r2SCAN molecular dynamics predicts that one impact of a neutral 50 eV Ar atom on β-phase Si3N4(0001) bearing NH2 and NH at 6.0 and 6.0 per nm², after addition of HCl at 2.7 per nm² (incident along the normal, on a line that passes 1.67 Å from Cl 1.9 Å above the top and 1.51 Å from H 0.5 Å above the top, slab at 0 K, depths below the host's highest atom, negative above it) (remark: one trajectory, not a mean) has an E_kin,slab(t = 0.8 fs) of 0.00 eV, an E_kin,slab(t = 5 fs) of 0.00 eV, an E_kin,slab(t = 9.2 fs) of 0.00 eV, an E_kin,slab(t = 13.4 fs) of 0.10 eV, an E_kin,slab(t = 17.7 fs) of 0.93 eV and an E_kin,slab(t = 22.2 fs) of 3.13 eV.

RPBE on r2SCAN+rVV10 geometries predicts that single Nb atom on free-standing ML 1T-SnS2 with a top-bottom S vacancy pair at the shortest possible separation (remark: the same calculation in r2SCAN+rVV10 missed its lab check) has an E_TS (through-sheet penetration, free atom = 0) of -4.94 eV and a transition-state energy for passing through the sheet, relative to an adatom on the pristine sheet of 0.22 eV.

r²SCAN predicts that a Zn atom (bonded to 5 O at 1.99 to 2.16 Å) in amorphous gallium zinc oxide with an atomic Ga:Zn ratio of 1:1 (defect-free, quenched sample 7) (remark: such values missed their lab check; a learned potential made the glass) has an electric quadrupole interaction constant C_Q(⁶⁷Zn) of -7.8 MHz and a η_Q of 0.67.

r²SCAN predicts that Vac_{In}–F_{O} in bixbyite In2O3 (space group Ia-3, No. 206) (on the In site with 6 O neighbours at a mean 2.19 Å, net spin 2 μB at charge +2 and 1 μB at charge +1) (remark: the same atoms are lower as another defect; one charge would lose its carrier to a band; this method missed its lab check) has a charge-state transition level (+2/+1) referenced to the VBM of -0.02 eV and a charge-state transition level (+2/+1) under the CBM of 1.69 eV.

binary-encounter-Bethe (BEB) theory on G0W0 levels//ωB97X-D3(BJ) predicts that gaseous SiH(NH2) (name: amidohydridosilicon) (remark: not checked against measurements) has a rate coefficient for ionization by electron impact (Maxwell–Boltzmann distribution, k_BT_e = 2 eV) of 4.2e-16 m³/s, a rate coefficient for ionization by electron impact (Maxwell–Boltzmann distribution, k_BT_e = 3 eV) of 2.7e-15 m³/s, a rate coefficient for ionization by electron impact (Maxwell–Boltzmann distribution, k_BT_e = 5 eV) of 1.4e-14 m³/s and a rate coefficient for ionization by electron impact (Maxwell–Boltzmann distribution, k_BT_e = 10 eV) of 6e-14 m³/s.

RPBE gives Ru (space group Fm-3m, No. 225) (under a constant hydrostatic tension of 2 GPa, in tension along [100], other stresses relaxed, stress and strain counted from the hydrostatic state) (remark: past the first instability in r2SCAN) a tensile stress (true) at 7.5% extension of 21.5 GPa, a tensile stress (true) at 10% extension of 27.5 GPa, a tensile stress (true) at 12.5% extension of 32.8 GPa, a tensile stress (true) at 15% extension of 37.1 GPa, a tensile stress (true) at 17.5% extension of 40.2 GPa and a tensile stress (true) at 20% extension of 42.0 GPa.

r²SCAN predicts that Vac_{C}–Be_{C} in C (space group Fd-3m, No. 227) (net spin 0 μB at charge 0 and 1 μB at charge -1) (remark: such energies were too low in their lab check) has a classical (Franck-Condon) emission energy for radiative electron capture at charge 0 of 2.68 eV, a vertical photoionization energy for electron emission from charge state -1 of 2.92 eV, a vertical emission energy for radiative hole capture at charge state -1 of 1.44 eV and a vertical optical ionization energy, hole to the valence band, initial charge state 0 of 1.67 eV.

PBEsol ΔSCF on r2SCAN+rVV10 geometries predicts that a surface Cu atom (bonded to 7 Cu, and to Si of the adsorbate; level with the adsorbate-free surface's top heavy atom) beside the adsorbed product of the step SiH4 → SiH3* + H* on bare Cu(110) (coverage 0.93 per nm²) (remark: its lab check passed, but had no case like this; the product may have lower forms) has a Cu 2p3/2 binding energy (referenced to the Fermi level, calibrated to one measured line) of 932.58 eV and a binding energy offset of the copper 2p3/2 photoemission peak from the substrate's own peak of -0.23 eV.